| compound | case | theory | remark | result |
|---|---|---|---|---|
| clean NiSi(010) slab (Miller indices referred to the Pnma cell with b shortest) | Si atom (bonded to C and 3 Cl, and to Si of the surface) of intact adsorbed SiMeCl3, coverage = 0.89/nm2 | r2SCAN ΔSCF on r2SCAN+rVV10 geometries | its lab check passed, but had no case like this; the thin slab distorts; the surface is metastable, as it has a lower form; at best metastable, as a reacted form is lower | Fermi-referenced Si 2p3/2 XPS binding energy calibrated to a single measured peak 101.39 eV; Si 2p3/2 chemical shift referenced to the substrate's own Si 2p3/2 line 1.82 eV; ΔBE_initial(Si 2p3/2) vs. substrate peak 1.25 eV; final-state component of the Si 2p3/2 CLS (referenced to the substrate line) 0.57 eV |
| H at an interstitial site in amorphous In-Zn oxide (In:Zn = 1:3 at. ratio) | number of atoms: 153, sample index: 6 | r2SCAN | a learned potential made the glass; not checked against measurements; the RPA puts such levels lower in energy; the trap may ionise in a larger cell | trap depth below E$_C$ of the (+1/-1) level, with the energetically preferred site taken for each charge -1.39 eV |